V_Si near the nitrided SiO2/4H-SiC interface on the polar faces, 6.4 Å into the 4H-SiC from interface 2, the C face, (000-1), of 4H-SiC against nitrided SiO2, at a site bonded to 4 C by DFT (r2SCAN) (remark: one site in one model; shallow levels aren't counted; the defect moves or rebonds away from this site) => trap charge state in equilibrium with E_F at E_v of 4H-SiC 2 e, stable charge state at the CBM of 4H-SiC -3 e